Simulation summary

At the r2SCAN meta-GGA level, dilute-limit Pd incorporation in WC-type ruthenium monoboride shows a heat of solution of Pd on Ru's site of 0.99 eV, a heat of solution of Pd on Ru's site at saturation of 1.23 eV and a change of volume by one atom of Pd on Ru's site of 1.6 Å³.